Computed values

| Compound | Symmetry | Functional | Calculated Eg^dir [eV] |
|---|---|---|---|
| Na₃O₄Ta | C2/m | r²SCAN | 5.25 |
| CN₂Zn | I4̄2d | HSE06 | 5.30 |